{"compound": "tetragonal ordered Sr₀.₅Ca₀.₅Te₂", "space_group": "#125", "method": "N12", "heat of formation [eV/atom]": -0.98}
{"compound": "cubic HfRhPdSn", "space_group": "#216", "method": "DFT (PBEsol)", "heat of formation [eV/atom]": -0.74}